Simulation summary

Si-I, Ca at an interstitial site, charge +1, spin 1/2, about C3v symmetry, nucleus: Si with 4 Si at 2.35 to 2.36 Å, 8.07 Å from the atom with the most spin, mean of 6 alike | PBEsol on HSE06 geometries (remark: probably depends on the cell's size) | spin density integrated over the atom's Voronoi cell 0.004 electrons